{"formula": "hydroxylated (-111) face of monoclinic-phase HfO2 bearing 2.3 terminal and 2.3 bridging OH groups per square nanometer", "case": "surface Hf atom (bonded to 6 O, and to N of the adsorbate; 1.8 Å below the adsorbate-free surface's top heavy atom; one of 2 alike) beside the adsorbed product of the step O-H* + ZrCp(NMe2)3 → O-Zr(C5H5)(NMe2)2* + HNMe2, surface concentration Γ = 0.76 nm⁻²", "xc": "HSE06 ΔSCF on r2SCAN+rVV10 geometries", "remark": "its lab check passed, but had no case like this; its calibration, in a metal, may not carry over; the product may have lower forms; less sure for a transition metal in a compound", "Hf 4f7/2 binding energy (referenced to the vacuum level of the adsorbate-free surface, calibrated to one measured line) [eV]": 21.32}